amorphous InGaZnO₄, Zn atom (neighbours O at 1.87, 1.99, 1.99 and 2.07 Å; nearest metal Ga at 2.93 Å; 2.57 Å from the defect) at interstitial H (charge 0; as H on metal; nearest metals Zn at 2.0 Å, Ga at 2.5 Å, Zn at 2.6 Å, Ga at 2.8 Å and Ga at 3.2 Å) / HSE06 on r2SCAN geometries (remark: a learned potential made the glass; the structure isn't a minimum in HSE06; this form is never the stable one in HSE06) / s-orbital spin population in the atom's PAW sphere: -0.002 electrons / n_p↑ − n_p↓ within the atomic PAW sphere: -0.002 electrons / d component of the site-projected spin magnetisation (PAW sphere): 0.002 electrons